First-principles data

[r2SCAN+rVV10, for the best-conducting or the mean polarisation] KCuTe2 (space group P4/nmm): energy of the lowest-lying plasmon mode for the most conducting or the mean polarization = 2.74 eV
[DD-r2SCANH with spin-orbit coupling] TaCuRb₂S₄ (space group Fddd): calculated bandgap = 3.9 eV
[r2SCAN+rVV10] Sr₂I₃Br (space group P2₁): highest piezoelectric coupling k² for thickness-longitudinal vibration = 14.2 %, d_33,max = 27.4 pC/N, largest e_33 over all crystal orientations = 0.67 C/m2, highest e31,f of a substrate-clamped film = 0.37 C/m2, maximum piezoelectric voltage constant g_33 = 240.1 mV m/N, maximum energy harvesting figure of merit e31,f²/ε = 1.5 GPa
[r2SCAN] rosiaite (PbSb₂O₆), temperature: 300, carriers: holes, doping: 19: hole deformation potential = 4.5 eV, AMSET input high-frequency relative permittivity = 4.1, ε_s (AMSET input) = 16.1, ħω_po = 35 meV, AMSET input longitudinal modulus = 169 GPa
[r2SCAN] GaAgGeSe₄ (space group I4̄): ε(0) = 10
[PBEsol, harmonic] Tc₂HfSb (space group Fm3̄m), element: Sb: softest optical mode frequency at q = 0 in GGA-PBEsol (negative if unstable) = 160 cm^-1, highest Γ-point phonon frequency without LO-TO splitting (PBEsol) = 192 cm^-1, min ω_ph(q) over cell-doubling q (PBEsol, < 0 if imaginary) = 103 cm^-1, PBEsol minimum phonon frequency ω_min (negative if imaginary, otherwise set to 0) = 0 cm^-1, ω_max (PBEsol phonons) = 224 cm^-1, average phonon frequency (PBEsol) = 163 cm^-1
[r2SCAN+rVV10] AuMn₂KP₂ (space group I4mm): E_form = -0.6 eV per atom
[r2SCAN] La6B2C3Br3 (space group P2/m): E_form = -1.1 eV per atom
[r2SCAN+rVV10, an upper bound] SrNb2Se4 (space group Pmn21): stabilisation energy of the polar phase relative to the non-polar reference = -4.3 meV atom⁻¹, polarization switching barrier = 32.3 meV atom⁻¹
[r2SCAN] CuNiFeGe (space group Pmmm): net magnetic moment μ = 0.0 μB/atom
[PBE] In₂Zn₃O₆ (space group R3m): E_form = -1.4 eV per atom
[r2SCAN] orthorhombic NaBF₄: ε_∞ (r2SCAN) = 1.77
[PBEsol] SrMg3Ga (space group P4/nmm): net magnetic moment μ = 0.0 μB/atom
[Boltzmann equation in r2SCAN] TaNd₃O₇ (space group Cmc2₁), temperature: 300: orientationally averaged κ_lat at 300 K from r2SCAN = 2.39 W/m·K, worst-direction phonon thermal conductivity k_ph at 300 K (Boltzmann transport, r2SCAN) = 1.86 W/m·K, κ_L anisotropy (max/min) at 300 K from the r²SCAN phonon BTE = 1.71, mode-averaged phonon linewidth normalized by frequency at 300 K with the r2SCAN meta-GGA = 3.8 %, coherence fraction κ_C/(κ_P + κ_C) at 300 K from r2SCAN BTE calculations = 24 %
[r2SCAN] Li4BaZn4 (space group P-3m1): V/N = 20 Å3/atom
[r2SCAN] BaAuBH4 (space group R3m): E_form = -0.4 eV per atom
[r2SCAN+rVV10] GaAlF6 (space group Imma): E_form = -3.4 eV per atom
[r2SCAN] WNaO₃ (space group Pm3̄m): lowest plasma energy E_p over electric-field directions = 5.40 eV, integrated solar absorptance A_sol of an optically flat surface = 22 %, LSPR quality factor −ε′/ε″ (λ = 633 nm) = 8.74, R(633 nm) = 91 %, luminous transmittance in daylight (10 nm film) = 94 %, reflectance difference between polarizations at 633 nm = 0 points
[r2SCAN+rVV10, from the optical spectrum] Hg₃PClF₅ (space group Cm): free-carrier plasma frequency ω_p = 4.22 eV
[r2SCAN] KSmCu2As2 (space group P63/mmc): density = 5.79 g/cc, energy relative to the most stable decomposition products = 30 meV atom⁻¹, density of states at the Fermi energy = 0.25 per eV per atom
[r2SCAN+rVV10] scheelite YLiF₄: density = 4.05 g/cc, energy relative to the most stable decomposition products = 1 meV atom⁻¹, E_coh = 5.68 eV per atom; vs experimental value: density = 3.995 g/cm³ (single crystal)
[r2SCAN+D4] HgAs₂ (space group P3̄m1): density = 7.09 g/cc
[linear response in PBEsol] PdH (space group P42/mmc): λ = 0.47
[r2SCAN+rVV10] WOBr3 (space group P-1): net magnetic moment μ = 0.0 μB/atom